Compound & Space group & Theory & Electronic density of states near the Fermi level (within about 0.2 eV) [states/eV per atom] \\
\hline
AgCu2Al4 & R-3m & PBEsol & 0.290 \\